Calculated properties

Task: estimate the r2SCAN result for Y2Ni4IrAs3 (#115).
Answer: C_abs/V of a small sphere in water (400–700 nm) 19 μm²/μm³ and C_abs/V of a small sphere in water (700–1350 nm) 6.5 μm²/μm³